| Crystal | Space group | Theory | Lightness in the CIE L*a*b* color space | CIELAB a* | b* value | C* (CIELAB color) |
|---|---|---|---|---|---|---|
| Sc5Ga2Ge2 | Cmce | DFT-r2SCAN | 73 | 5 | 3 | 6 |
| Ta6CrRu | I4/mmm | DFT-r2SCAN | 79 | 1 | 1 | 1 |
| Ru$_2$CrAl | #123 | DFT-r2SCAN | 80 | 4 | 1 | 4 |
| La$_3$AsP$_2$ | #139 | r2SCAN+rVV10 | 63 | 3 | 1 | 3 |
| MgGaSn$_2$ | #123 | DFT-r2SCAN | 93 | 0.00 | 1 | 1 |
| HfTaSnC | #164 | DFT-r2SCAN | 74 | 3 | 2 | 4 |
| Sc5Ga2Sn2 | Cmce | DFT-r2SCAN | 72 | 4 | 1 | 4 |
| CaInAl | Pnma | DFT-r2SCAN | 82 | -2 | -2 | 3 |
| CeNi | Cmcm | DFT-r2SCAN | 79 | 1 | 0.00 | 1 |
| La$_2$Sc$_4$Si$_3$O$_2$ | #139 | DFT-r2SCAN | 71 | -1 | 2 | 2 |
| Sr$_4$LaTe$_5$ | #139 | r2SCAN+rVV10 | 48 | 1 | -11 | 11 |
| Cu$_3$Zn$_2$Si | #194 | DFT-r2SCAN | 86 | -1 | -1 | 1 |